First-principles data

1. SrAgIn₂Sn(100) surface in No. 107, 4.6-Å-thick slab: DFT (PBEsol) surface energy per unit area 0.72 J/m²
2. La₆BiSe₅(010) surface in No. 12, 6.5-Å-thick slab: PET-OMAD-S (machine-learned potential) surface energy per unit area 0.76 J/m²
3. HfCoGe(100) surface in No. 62, 6.4-Å-thick slab: r2SCAN meta-GGA surface energy per unit area 2.27 J/m²
4. Li₂ZnSiS₄(100) surface in No. 82, 13.8-Å-thick slab: r2SCAN meta-GGA surface energy per unit area 0.62 J/m²
5. Zr2In in P63/mmc, (11-20) surface, 10.0 Å film: r2SCAN meta-GGA surface energy per unit area 1.55 J/m²
6. Mo3Ru2Ni in P-6m2, (11-20) surface, 5.4 Å film: r²SCAN+rVV10 surface energy per unit area 3.03 J/m²
7. Co₄Pt(110) surface in No. 87, 4.0-Å-thick slab: PBEsol+SOC surface energy per unit area 2.91 J/m²
8. K₂NaI₃(100) surface in No. 71, 7.2-Å-thick slab: SCAN+rVV10 (remark: doubtful: it includes the strain energy of another functional's geometry) surface energy per unit area 0.27 J/m²